Relaxed structures from a DFT study of an N vacancy near the interface of Si3N4 on GaN(1-100)

They can include metastable forms and reference structures, such as a clean host or a free molecule. Learned potentials proposed many of the starting structures, and made any amorphous part.

A periodic cell (Ga80H18N149Si50, charge -1), relaxed in r2SCAN:
297
Lattice="12.7344 0 0 0 10.3688 0 -0.7444 -0.0573 24.4299" pbc="T T T"
H 7.67 9.934 0.013
Ga 4.636 2.421 0.461
Ga 10.905 2.485 0.462
Ga 7.714 2.616 0.537
N 4.531 4.466 0.559
N 1.392 9.617 0.629
N 10.816 9.765 0.623
Ga 1.441 2.532 0.656
N 10.816 4.495 0.741
N 1.28 4.585 0.686
N 7.698 4.639 0.774
Ga 1.265 7.695 0.896
Ga 10.818 7.774 0.885
N 4.696 9.683 0.893
Ga 4.524 7.745 0.954
Ga 7.693 7.748 0.998
N 7.739 9.685 1.001
N 12.502 1.948 1.531
N 9.323 1.984 1.541
Ga 12.507 10.363 1.494
N 3.053 1.935 1.62
N 6.189 1.998 1.628
Ga 2.935 5.137 1.581
Ga 2.993 10.346 1.649
Ga 9.342 0.047 1.715
Ga 6.081 5.141 1.706
Ga 12.428 5.169 1.672
Ga 6.182 0.066 1.815
Ga 9.288 5.173 1.759
N 2.885 7.088 1.775
N 12.389 7.13 1.825
N 6.084 7.078 1.862
N 9.288 7.118 1.877
Ga 9.329 2.581 3.439
Ga 12.498 2.564 3.415
N 12.503 9.741 3.409
Ga 2.998 2.572 3.454
Ga 6.149 2.588 3.482
N 2.952 4.525 3.455
N 6.111 4.526 3.536
N 12.478 4.516 3.502
N 2.954 9.711 3.489
N 9.345 9.742 3.543
N 9.303 4.52 3.564
Ga 2.917 7.748 3.578
Ga 6.111 7.766 3.637
Ga 9.307 7.781 3.646
Ga 12.461 7.781 3.6
N 6.148 9.726 3.609
Ga 1.35 -0.004 4.377
Ga 10.949 0.001 4.417
N 1.369 1.949 4.368
N 4.563 1.943 4.431
N 10.923 1.949 4.393
N 7.749 1.954 4.414
Ga 1.353 5.157 4.402
Ga 4.516 5.17 4.441
Ga 4.53 -0.007 4.452
Ga 7.753 0.005 4.468
Ga 7.707 5.173 4.467
Ga 10.906 5.164 4.465
N 1.327 7.115 4.484
N 4.504 7.122 4.508
N 7.707 7.124 4.531
N 10.895 7.119 4.534
Ga 1.371 2.574 6.232
N 1.361 9.717 6.228
Ga 4.558 2.585 6.272
Ga 7.742 2.583 6.27
Ga 10.926 2.571 6.256
N 1.369 4.527 6.256
N 4.541 4.535 6.284
N 7.716 4.53 6.298
N 10.907 4.521 6.3
Ga 1.349 7.757 6.303
Ga 4.529 7.767 6.327
Ga 7.715 7.766 6.344
Ga 10.9 7.757 6.344
N 4.533 9.721 6.281
N 7.746 9.72 6.285
N 10.943 9.716 6.261
Ga 2.937 -0.008 7.179
Ga 6.142 0 7.166
Ga 9.346 -0.015 7.173
N -0.209 1.932 7.188
N 2.957 1.947 7.187
N 9.338 1.938 7.195
N 6.149 1.954 7.212
Ga 12.512 5.15 7.201
Ga 2.952 5.168 7.207
Ga 6.13 5.174 7.227
Ga 9.307 5.157 7.227
N 2.936 7.121 7.225
N 6.12 7.128 7.247
N 9.301 7.11 7.247
N 12.5 7.105 7.224
Ga -0.205 10.347 7.189
Ga -0.195 2.546 9.049
Ga 2.977 2.593 9.033
N -0.213 4.497 9.036
Ga -0.246 7.735 9.047
Ga 2.948 7.766 9.048
N -0.185 9.692 9.024
N 2.956 9.721 9.01
N 6.151 9.735 8.976
N 9.341 9.692 8.982
Ga 6.162 2.604 9.068
Ga 9.342 2.563 9.051
N 2.979 4.541 9.051
N 6.144 4.547 9.064
N 9.292 4.511 9.065
Ga 9.283 7.737 9.079
Ga 6.13 7.78 9.079
Ga 4.565 0.042 9.872
Ga 7.754 -0.008 9.877
N 1.349 7.099 9.945
N 10.887 7.055 9.938
Ga 10.931 10.299 9.909
N 1.415 1.916 9.987
N 10.944 1.885 9.967
N 4.553 2 10.003
N 7.759 1.955 9.999
Ga 1.376 5.14 9.966
Ga 10.907 5.103 9.955
Ga 4.571 5.184 10.015
Ga 7.71 5.164 10.047
N 4.531 7.137 9.98
N 7.693 7.115 10.038
Ga 1.395 10.33 9.994
N 7.76 9.692 11.642
N 4.622 9.786 11.641
N 10.947 9.59 11.683
Ga 1.464 2.527 11.833
Ga 10.979 2.463 11.827
N 10.899 4.407 11.758
N 1.41 4.473 11.784
Ga 10.833 7.649 11.762
Ga 1.304 7.736 11.754
Ga 4.494 7.828 11.786
N 1.44 9.692 11.849
Ga 7.804 2.604 11.866
Ga 4.57 2.677 11.87
N 4.608 4.623 11.875
N 7.667 4.556 11.906
Ga 7.656 7.767 11.9
Ga 6.23 0.054 12.558
N -0.299 6.971 12.626
Ga 9.363 10.149 12.623
N -0.091 1.841 12.734
N 6.178 1.977 12.653
Ga -0.23 4.966 12.711
N 2.863 7.102 12.704
Ga -0.225 10.242 12.74
N 9.389 1.737 12.786
Ga 9.333 4.966 12.806
Ga 2.947 5.167 12.776
N 9.277 6.955 12.774
Ga 3.145 10.333 12.768
N 6.01 7.379 12.929
N 3.043 1.925 12.962
Ga 6.117 5.308 13.036
H 6.169 2.165 13.659
N 3.858 9.167 14.143
H 11.98 9.864 14.123
Si 2.688 7.981 14.236
N 8.979 9.224 14.221
N -0.295 4.021 14.332
Si -0.284 7.435 14.296
Si -0.087 2.362 14.448
N 9.312 3.867 14.379
N 3.174 4.332 14.418
Si 5.471 8.557 14.373
N 6.384 9.976 14.382
Si 9.598 2.184 14.509
Si 9.291 7.561 14.458
Si 2.929 2.645 14.643
N 1.079 8.452 14.619
N 6.007 5.009 14.949
N 10.899 7.531 14.971
N 11.185 1.755 15.109
Si 7.889 10.068 15.208
N 1.42 2.102 15.365
N 0.315 6.273 15.371
Si 4.5 4.4 15.521
N 8.439 6.322 15.478
H 11.186 0.849 15.563
N 8.587 1.268 15.639
N 2.901 7.128 15.685
N 4.288 2.627 15.794
Si -0.326 4.814 15.827
N 5.598 7.567 15.761
Si 9.188 4.681 15.851
H 10.956 7.263 15.947
Si 6.772 6.27 16.022
Si 1.294 7.411 16.088
N 10.812 4.88 16.485
N 7.715 9.068 16.562
Si 4.216 7.084 16.699
H 6.755 8.754 16.676
N 2.257 0.062 16.87
N 8.265 3.627 16.933
H 1.7 4.778 16.958
N 4.293 5.34 16.99
Si 1.646 1.71 17.111
N 0.75 4.474 17.148
Si 8.628 1.923 17.306
Si 4.452 2.213 17.468
N 0.798 7.975 17.562
H 9.91 9.742 17.662
H 8.117 4.153 17.795
Si 1.06 9.68 17.823
N 6.656 6.205 17.865
N 12.067 9.93 17.883
N 4.8 0.57 18.04
Si 8.526 9.451 17.995
N 2.861 2.478 18.117
Si 10.884 5.337 18.107
N 3.86 8.068 18.081
Si 3.451 9.811 18.096
N 0.264 1.992 18.217
N 10.126 2.102 18.247
N 5.635 3.248 18.248
N 7.745 0.671 18.344
Si 5.417 5.05 18.263
N 10.886 7.037 18.288
Si 12.074 8.202 18.447
Si 11.528 1.038 18.636
Si 0.474 3.707 18.653
H 2.369 6.167 18.903
N 9.415 5.069 19.029
N 8.43 8.028 18.972
Si 6.212 0.263 19.074
N 11.71 4.268 19.156
N 2.092 9.822 19.215
Si 6.82 7.451 19.311
Si 9.534 6.806 19.398
Si 3.466 6.972 19.436
N 6.04 8.982 19.448
Si 10.189 3.449 19.485
N 4.845 5.879 19.708
Si 2.768 2.837 19.847
Si 5.767 2.773 19.942
N 1.611 4.135 19.906
N -0.155 8.38 20.057
H 5.315 8.919 20.16
N 11.084 0.496 20.297
N 4.263 3.257 20.489
Si 1.488 8.918 20.508
N 6.005 1.165 20.56
N 6.667 3.961 20.73
N 2.844 7.845 20.817
H -0.453 3.384 20.916
N 2.132 1.747 20.992
N 9.992 6.914 21.008
Si 4.97 4.738 21.133
N 6.897 7.207 21.052
Si 11.874 9.542 21.135
H 8.552 2.415 21.207
H 10.727 6.237 21.227
H 7.122 6.258 21.324
H 2.833 1.133 21.387
Si 10.684 1.869 21.358
N -0.526 2.573 21.52
Si 1.849 4.946 21.451
N 3.451 5.236 21.839
N 0.692 9.771 21.798
Si 7.642 3.262 21.978
Si 1.029 2.297 22.164
N 1.188 6.346 22.324
Si 5.784 1.001 22.356
H 11.578 3.895 22.441
Si 9.764 7.874 22.368
Si 2.629 7.418 22.496
Si 6.916 8.278 22.458
N 10.948 9.123 22.488
N 8.485 9.079 22.618
N 1.308 3.897 22.679
N 5.682 9.574 22.709
N 5.589 4.854 22.823
N 8.411 4.581 22.872
N 11.459 4.83 22.858
N 10.12 1.441 23.039
N 6.904 2.109 23.089
N 2.639 9.131 23.147
N 4.298 1.221 23.321
Si 9.801 10.127 23.286
Si 0.358 5.165 23.393
Si 4.066 5.287 23.444
Si 1.186 10.058 23.386
N 1.014 1.369 23.575
Si 9.937 5.164 23.55
Si 6.998 5.371 23.599
Si 4.119 9.89 23.564
N 9.89 6.839 23.698
N 3.718 6.91 23.714
N 6.912 7.068 23.691
H 0.064 6.845 24.047

A periodic cell (Ga80H18N149Si50, charge -1), relaxed in r2SCAN:
297
Lattice="12.7344 0 0 0 10.3688 0 -0.7444 -0.0573 24.4299" pbc="T T T"
H 7.71 9.862 0.005
Ga 4.659 2.371 0.442
Ga 7.763 2.499 0.493
N 4.555 4.431 0.526
Ga 10.927 2.378 0.572
Ga 1.422 2.493 0.611
N 1.395 9.593 0.624
N 1.266 4.541 0.679
N 7.681 4.523 0.684
N 10.828 4.399 0.77
N 10.825 9.581 0.75
Ga 7.705 7.634 0.936
Ga 10.814 7.629 0.928
Ga 1.245 7.659 0.887
Ga 4.533 7.697 0.932
N 4.701 9.632 0.873
N 7.751 9.582 0.986
Ga 12.515 10.294 1.531
N 3.058 1.895 1.573
N 6.217 1.929 1.601
N 9.319 1.884 1.595
N 12.533 1.877 1.594
Ga 2.926 5.098 1.554
Ga 2.998 10.301 1.631
Ga 6.103 5.073 1.674
Ga 9.264 5.066 1.732
Ga 12.432 5.095 1.7
N 2.885 7.048 1.744
N 6.091 7.01 1.832
Ga 9.337 10.313 1.755
Ga 6.198 10.362 1.792
N 9.256 7.003 1.886
N 12.4 7.048 1.86
Ga 3.004 2.525 3.423
Ga 12.514 2.504 3.447
N 2.958 4.481 3.429
N 12.515 9.681 3.442
Ga 6.166 2.528 3.459
Ga 9.327 2.51 3.465
N 6.122 4.469 3.509
N 12.485 4.455 3.528
N 2.961 9.668 3.476
N 9.295 4.451 3.558
Ga 2.921 7.703 3.556
Ga 6.12 7.71 3.61
Ga 9.298 7.704 3.644
Ga 12.464 7.724 3.619
N 6.155 9.671 3.595
N 9.341 9.665 3.577
N 1.396 1.903 4.38
N 4.571 1.901 4.409
N 7.743 1.896 4.43
N 10.928 1.891 4.415
Ga 1.365 5.112 4.4
Ga 4.525 5.124 4.415
Ga 1.365 10.319 4.384
Ga 4.538 10.319 4.436
Ga 10.952 10.312 4.431
Ga 7.708 5.118 4.459
Ga 10.901 5.109 4.46
N 1.344 7.069 4.485
N 4.51 7.078 4.488
N 7.698 7.068 4.534
N 10.889 7.063 4.541
Ga 7.749 10.318 4.477
Ga 1.386 2.541 6.235
N 1.373 9.683 6.237
Ga 7.744 2.545 6.275
Ga 10.932 2.533 6.265
Ga 4.566 2.551 6.254
N 1.382 4.494 6.257
N 4.551 4.503 6.265
N 7.72 4.493 6.297
N 10.91 4.483 6.303
Ga 1.361 7.724 6.3
Ga 4.537 7.734 6.308
Ga 7.716 7.728 6.341
Ga 10.902 7.719 6.345
N 4.541 9.69 6.271
N 7.748 9.681 6.297
N 10.949 9.676 6.277
N -0.197 1.905 7.195
N 2.973 1.921 7.189
N 6.149 1.927 7.216
N 9.341 1.908 7.205
Ga -0.214 5.121 7.191
Ga 2.967 5.143 7.197
Ga 6.134 5.146 7.217
Ga 9.31 5.127 7.224
N 2.95 7.096 7.222
N 6.12 7.1 7.246
N 12.509 7.077 7.222
Ga -0.195 10.319 7.192
Ga 2.949 10.335 7.177
Ga 6.145 10.341 7.166
Ga 9.351 10.323 7.178
N 9.302 7.08 7.251
Ga 2.989 2.582 9.031
N -0.201 4.484 9.032
N 2.997 4.53 9.046
Ga -0.236 7.723 9.042
Ga 2.961 7.754 9.041
N -0.177 9.678 9.031
N 2.967 9.71 9.013
N 6.158 9.722 8.98
N 9.35 9.677 8.993
Ga -0.186 2.533 9.052
Ga 9.349 2.549 9.055
Ga 6.167 2.59 9.068
N 6.151 4.533 9.061
N 9.298 4.497 9.066
Ga 9.289 7.724 9.077
Ga 6.136 7.767 9.073
Ga 4.574 0.036 9.871
Ga 7.762 -0.015 9.878
Ga 10.918 5.098 9.941
N 1.362 7.095 9.941
N 10.897 7.051 9.938
Ga 10.941 10.292 9.916
N 1.426 1.912 9.992
N 7.766 1.949 10.006
N 10.953 1.878 9.976
N 4.56 1.995 10.012
Ga 1.392 5.136 9.951
Ga 4.585 5.179 10.015
Ga 7.715 5.159 10.041
N 4.54 7.131 9.985
N 7.698 7.11 10.04
Ga 1.404 10.327 9.992
N 7.774 9.7 11.648
N 4.631 9.792 11.644
N 10.913 4.414 11.745
Ga 1.319 7.749 11.743
N 10.959 9.6 11.7
Ga 1.474 2.536 11.835
Ga 10.985 2.47 11.834
N 1.432 4.481 11.77
Ga 10.845 7.661 11.758
Ga 4.508 7.835 11.786
Ga 7.816 2.613 11.87
Ga 4.578 2.686 11.874
N 4.627 4.633 11.883
N 7.675 4.565 11.904
Ga 7.664 7.777 11.896
N 1.446 9.706 11.852
Ga 6.241 0.066 12.552
N -0.281 6.979 12.614
Ga 9.374 10.17 12.638
N -0.082 1.865 12.746
N 6.187 1.988 12.652
Ga -0.214 4.985 12.677
N 2.875 7.116 12.706
Ga 3.153 -0.016 12.766
N 9.396 1.758 12.811
Ga 9.349 4.987 12.783
Ga 2.96 5.18 12.766
N 9.285 6.973 12.77
Ga -0.211 10.263 12.762
N 6.021 7.393 12.941
N 3.052 1.945 12.981
Ga 6.141 5.322 13.05
H 6.172 2.164 13.659
N 3.866 9.193 14.142
Si 2.695 8.008 14.227
N 8.964 9.247 14.229
H 11.962 9.952 14.151
N -0.236 4.074 14.309
Si -0.266 7.461 14.275
N 9.307 3.924 14.364
N 3.195 4.365 14.418
Si 9.298 7.592 14.445
Si 5.478 8.592 14.375
N 6.385 10.016 14.387
Si 9.596 2.236 14.538
Si -0.074 2.411 14.452
N 1.085 8.507 14.579
Si 2.935 2.678 14.661
N 10.915 7.592 14.924
N 6.047 5.026 14.996
N 11.192 1.845 15.142
Si 7.89 10.105 15.217
N 1.421 2.159 15.388
N 0.334 6.348 15.398
Si 4.505 4.442 15.531
N 8.444 6.382 15.5
H 11.202 0.957 15.633
N 8.608 1.289 15.68
N 2.89 7.203 15.707
N 4.297 2.677 15.823
Si 9.222 4.752 15.842
Si -0.267 4.861 15.8
N 5.595 7.607 15.768
H 10.975 7.499 15.934
Si 6.781 6.338 16.056
Si 1.286 7.527 16.092
H 7.402 3.534 16.334
N 10.85 4.961 16.4
N 7.699 9.123 16.582
Si 4.211 7.146 16.708
H 6.732 8.85 16.72
N 2.243 0.191 16.934
N 8.275 3.634 16.855
H 1.74 4.82 16.95
N 4.289 5.395 16.984
N 0.795 4.491 17.123
Si 1.611 1.845 17.166
Si 8.663 1.988 17.376
Si 4.444 2.268 17.501
N 0.759 8.145 17.529
H 9.909 9.884 17.612
Si 10.901 5.597 17.949
N 6.6 6.293 17.927
Si 1.046 9.824 17.879
N 4.795 0.621 18.046
Si 8.538 9.564 17.982
N 12.066 10.107 18
N 10.846 7.28 18.149
N 3.846 8.126 18.094
Si 3.435 9.874 18.127
N 2.871 2.564 18.153
N 0.229 2.135 18.305
N 5.644 3.308 18.281
Si 5.375 5.094 18.273
N 7.74 0.747 18.358
N 10.104 2.277 18.403
Si 12.056 8.372 18.441
Si 0.436 3.855 18.688
N 9.375 5.326 18.738
Si 11.512 1.18 18.85
H 2.305 6.253 18.765
N 8.445 8.184 18.997
Si 6.205 0.29 19.065
N 11.698 4.567 19.066
Si 10.153 3.828 19.306
Si 9.554 6.956 19.317
Si 6.872 7.545 19.281
N 2.094 9.854 19.271
Si 3.381 7.003 19.401
N 6.026 9.016 19.412
N 4.688 5.809 19.718
Si 2.742 2.899 19.876
N 1.635 4.259 19.885
Si 5.858 2.74 19.961
H 7.685 4.245 20.061
N -0.198 8.38 20.059
H 5.314 8.942 20.134
N 10.917 0.431 20.405
N 4.333 3.214 20.527
Si 1.433 8.906 20.516
N 5.97 1.12 20.564
N 7.233 3.509 20.593
H 9.764 3.765 20.693
N 2.759 7.787 20.818
N 1.935 1.862 20.94
N 9.963 6.879 20.952
N 6.856 7.19 20.985
Si 4.66 4.768 21.118
H 10.66 6.152 21.142
H 2.435 1.036 21.227
Si 11.801 9.503 21.181
H 6.919 6.219 21.25
N 11.823 2.596 21.446
Si 1.687 4.959 21.473
Si 10.419 1.717 21.665
N 0.645 9.766 21.794
N 3.28 5.139 21.938
Si 0.662 2.325 22.035
Si 8.18 2.879 21.975
H 11.539 3.907 22.179
Si 5.835 0.926 22.341
N 1.114 6.367 22.38
Si 9.756 7.758 22.38
Si 2.56 7.427 22.523
Si 6.906 8.193 22.454
N 1.094 3.873 22.604
N 5.567 4.792 22.631
N 10.956 8.983 22.563
N 8.484 8.963 22.668
N 5.682 9.497 22.693
N 11.406 4.794 22.815
N 8.475 4.412 22.86
N 7.072 1.942 23.02
N 2.615 9.148 23.126
N 4.37 1.186 23.321
N 10.168 1.21 23.359
Si 0.248 5.139 23.395
Si 4.076 5.262 23.436
Si 1.144 10.087 23.371
N 0.87 1.386 23.49
Si 7.01 5.202 23.471
Si 4.128 9.856 23.544
Si 9.821 9.929 23.453
Si 9.941 5.061 23.568
N 6.886 6.915 23.627
N 9.822 6.732 23.723
N 3.736 6.9 23.665
H -0.043 6.822 24.07

A periodic cell (Ga80H18N149Si50, net moment 1 μB), relaxed in r2SCAN:
297
Lattice="12.7344 0 0 0 10.3688 0 -0.7444 -0.0573 24.4299" pbc="T T T"
H 7.685 9.92 0.012
Ga 4.652 2.42 0.46
Ga 10.915 2.461 0.543
Ga 7.737 2.588 0.536
N 4.537 4.466 0.553
N 1.395 9.614 0.622
Ga 1.433 2.53 0.651
N 1.278 4.579 0.684
N 10.82 9.704 0.677
N 10.817 4.47 0.764
N 7.692 4.614 0.759
Ga 1.261 7.691 0.906
Ga 4.534 7.736 0.945
Ga 10.815 7.732 0.921
N 4.705 9.676 0.883
Ga 7.695 7.728 0.994
N 7.746 9.665 0.998
Ga 12.516 10.342 1.522
N 3.056 1.926 1.593
N 12.514 1.928 1.558
N 6.204 1.986 1.618
N 9.324 1.956 1.565
Ga 2.934 5.131 1.582
Ga 3.003 10.335 1.648
Ga 9.339 0.018 1.745
Ga 6.083 5.128 1.711
Ga 12.436 5.151 1.695
Ga 6.19 0.051 1.815
Ga 9.275 5.148 1.773
N 2.889 7.083 1.76
N 12.396 7.11 1.84
N 6.086 7.064 1.857
N 9.275 7.089 1.891
Ga 12.506 2.549 3.441
Ga 3.002 2.561 3.445
N 2.955 4.514 3.447
N 12.51 9.724 3.422
Ga 6.157 2.575 3.482
Ga 9.329 2.563 3.465
N 6.115 4.513 3.534
N 12.482 4.5 3.515
N 2.959 9.701 3.482
N 9.301 4.501 3.573
Ga 2.922 7.738 3.575
Ga 6.114 7.754 3.637
Ga 12.465 7.765 3.616
N 6.152 9.714 3.605
N 9.345 9.722 3.56
Ga 9.304 7.761 3.66
N 1.382 1.936 4.371
N 4.566 1.933 4.42
N 7.747 1.938 4.422
N 10.927 1.932 4.403
Ga 1.36 5.145 4.41
Ga 4.519 5.158 4.441
Ga 1.36 10.352 4.385
Ga 10.952 10.354 4.431
Ga 7.751 -0.01 4.48
Ga 7.706 5.16 4.477
Ga 10.906 5.15 4.474
N 1.337 7.103 4.484
N 4.506 7.111 4.503
N 7.703 7.11 4.537
N 10.896 7.104 4.54
Ga 4.535 10.352 4.452
Ga 1.379 2.565 6.238
N 1.368 9.707 6.23
Ga 4.562 2.576 6.269
Ga 7.743 2.573 6.279
Ga 10.93 2.561 6.267
N 1.375 4.517 6.258
N 4.545 4.526 6.28
N 7.718 4.519 6.303
N 10.91 4.51 6.306
Ga 1.356 7.748 6.306
Ga 4.532 7.758 6.326
N 4.537 9.713 6.277
N 7.748 9.709 6.292
N 10.947 9.704 6.268
Ga 10.903 7.746 6.351
Ga 7.715 7.755 6.35
Ga 2.943 -0.016 7.181
Ga 6.143 -0.008 7.17
N -0.201 1.924 7.19
N 2.965 1.939 7.187
N 6.149 1.946 7.213
N 9.341 1.929 7.199
Ga -0.217 5.142 7.202
Ga 9.309 5.148 7.232
Ga 2.959 5.161 7.208
Ga 6.132 5.166 7.229
N 2.942 7.114 7.225
N 6.12 7.119 7.249
N 9.303 7.101 7.25
N 12.506 7.097 7.224
Ga -0.198 10.339 7.192
Ga 9.35 10.344 7.178
Ga 2.983 2.59 9.034
N -0.207 4.492 9.037
Ga -0.24 7.731 9.047
Ga 2.954 7.763 9.047
N -0.179 9.687 9.026
N 2.962 9.717 9.011
N 6.153 9.73 8.978
N 9.345 9.687 8.986
Ga -0.189 2.542 9.05
Ga 6.164 2.599 9.069
Ga 9.346 2.559 9.053
N 2.987 4.537 9.051
N 6.147 4.542 9.066
N 9.295 4.506 9.068
Ga 9.286 7.733 9.081
Ga 6.133 7.776 9.079
Ga 4.569 0.04 9.872
Ga 7.757 -0.01 9.876
N 1.356 7.097 9.944
N 10.893 7.053 9.938
Ga 10.938 10.297 9.907
N 1.421 1.914 9.989
N 10.95 1.883 9.966
N 4.556 1.998 10.007
N 7.762 1.952 9.999
Ga 1.384 5.139 9.962
Ga 10.913 5.101 9.95
Ga 4.576 5.183 10.017
Ga 7.713 5.162 10.046
N 4.535 7.134 9.983
N 7.696 7.113 10.04
Ga 1.401 10.329 9.993
N 7.765 9.693 11.642
N 4.625 9.787 11.642
Ga 1.313 7.74 11.748
N 10.954 9.593 11.684
Ga 1.47 2.53 11.832
Ga 10.986 2.466 11.822
N 10.906 4.409 11.755
N 1.42 4.475 11.781
Ga 10.839 7.653 11.758
Ga 4.5 7.83 11.785
Ga 7.806 2.607 11.862
Ga 4.575 2.679 11.871
N 4.614 4.625 11.879
N 7.671 4.558 11.907
Ga 7.659 7.77 11.897
N 1.445 9.695 11.851
Ga 6.233 0.058 12.551
N -0.29 6.977 12.623
Ga 9.368 10.156 12.615
N -0.086 1.846 12.737
N 6.183 1.98 12.653
Ga -0.222 4.975 12.694
N 2.869 7.107 12.707
Ga -0.218 10.247 12.739
Ga 3.149 -0.03 12.768
N 9.395 1.743 12.784
Ga 9.339 4.972 12.795
Ga 2.953 5.171 12.774
N 9.282 6.959 12.774
N 6.014 7.384 12.935
N 3.047 1.932 12.97
Ga 6.124 5.312 13.035
H 6.175 2.165 13.659
N 3.865 9.177 14.147
H 11.977 9.882 14.125
Si 2.696 7.99 14.232
N 8.985 9.235 14.217
N -0.269 4.035 14.319
Si -0.276 7.452 14.286
Si -0.081 2.374 14.444
N 9.317 3.88 14.376
N 3.178 4.344 14.423
Si 9.298 7.573 14.45
Si 5.475 8.565 14.37
N 6.386 9.986 14.379
Si 9.605 2.199 14.499
Si 2.933 2.656 14.645
N 1.087 8.474 14.613
N 6.014 5.022 14.958
N 10.907 7.552 14.958
N 11.188 1.781 15.119
Si 7.891 10.076 15.192
N 1.421 2.121 15.377
N 0.323 6.302 15.377
H 11.19 0.862 15.548
Si 4.504 4.413 15.524
N 8.442 6.339 15.489
N 8.591 1.278 15.63
N 2.905 7.15 15.693
N 4.29 2.641 15.803
Si 9.193 4.706 15.839
Si -0.303 4.833 15.803
N 5.604 7.585 15.771
H 10.967 7.325 15.944
Si 6.771 6.286 16.023
Si 1.3 7.448 16.083
N 10.831 4.911 16.45
N 7.721 9.087 16.556
Si 4.221 7.101 16.703
H 6.764 8.765 16.671
N 2.268 0.098 16.892
N 8.27 3.633 16.921
H 1.708 4.816 16.959
N 4.302 5.356 16.994
Si 1.648 1.747 17.12
N 0.759 4.5 17.142
Si 8.596 1.929 17.281
Si 4.453 2.23 17.474
N 0.803 8.025 17.555
H 9.921 9.798 17.64
H 7.988 4.159 17.742
Si 1.076 9.72 17.839
N 6.648 6.227 17.893
N 12.084 9.981 17.927
N 4.802 0.585 18.044
Si 10.923 5.447 18.035
Si 8.539 9.49 17.972
N 2.864 2.504 18.131
N 3.865 8.076 18.095
Si 3.462 9.82 18.108
N 0.255 2.04 18.241
N 10.888 7.126 18.244
N 7.746 0.699 18.331
N 10.121 2.13 18.25
N 5.643 3.259 18.255
Si 5.41 5.059 18.274
Si 12.091 8.257 18.441
Si 11.541 1.078 18.678
Si 0.474 3.755 18.652
N 9.408 5.173 18.896
H 2.35 6.194 18.869
N 8.451 8.089 18.972
Si 6.216 0.266 19.059
N 11.694 4.341 19.12
N 2.104 9.834 19.239
Si 10.127 3.588 19.267
Si 6.857 7.482 19.293
Si 9.551 6.868 19.363
Si 3.454 6.963 19.434
N 6.049 8.988 19.424
N 4.795 5.822 19.727
Si 5.806 2.751 19.941
Si 2.762 2.863 19.855
N 1.612 4.181 19.9
N -0.159 8.368 20.06
H 5.329 8.92 20.14
N 11.034 0.473 20.341
N 4.29 3.203 20.509
Si 1.484 8.904 20.509
N 6.034 1.14 20.552
N 6.797 3.871 20.7
N 2.831 7.822 20.823
H 12.052 3.396 20.856
N 2.007 1.802 20.954
N 9.98 6.891 20.988
N 6.894 7.202 21.025
Si 4.908 4.708 21.139
H 2.558 1.009 21.245
H 10.694 6.19 21.206
Si 11.86 9.494 21.16
H 8.961 2.503 21.308
H 7.078 6.242 21.288
Si 10.608 1.699 21.527
N 12.009 2.629 21.519
Si 1.808 4.965 21.46
N 0.682 9.766 21.795
N 3.413 5.153 21.875
Si 7.707 3.251 22
Si 0.896 2.33 22.13
Si 5.811 0.979 22.335
H 11.542 3.937 22.441
N 1.189 6.369 22.351
Si 9.751 7.825 22.37
Si 2.616 7.452 22.515
Si 6.908 8.257 22.452
N 10.952 9.059 22.517
N 1.191 3.912 22.635
N 8.486 9.042 22.63
N 5.689 9.562 22.697
N 5.591 4.829 22.785
N 8.421 4.568 22.887
N 11.431 4.871 22.863
N 6.994 2.056 23.053
N 2.64 9.166 23.134
N 10.144 1.33 23.162
N 4.343 1.23 23.32
Si 0.322 5.199 23.407
Si 4.068 5.281 23.444
Si 9.804 10.025 23.369
Si 1.169 10.076 23.384
N 0.913 1.385 23.535
Si 9.929 5.154 23.588
Si 6.989 5.352 23.59
Si 4.135 9.901 23.56
N 9.849 6.821 23.722
N 3.735 6.917 23.689
N 6.89 7.045 23.681
H 0.018 6.83 24.067
